Calculated properties

A surface W atom (bonded to 10 W, and to Si of the adsorbate; level with the adsorbate-free surface's top heavy atom) beside reacted Si2Cl6 (split into ClSi (on W), Cl2Si (on W) and 3 × Cl (on W)) on adsorbate-free W (110) facet (adsorbed at a surface density of 0.88 × 10¹⁴ per cm²) was studied in r2SCAN on r2SCAN+rVV10 geometries (remark: other products may be lower), where its ground-state q_Bader(W) equals 0.00 e and its atoms-in-molecules (AIM) charge on W with the core vacancy present and its charge counted equals -0.65 e.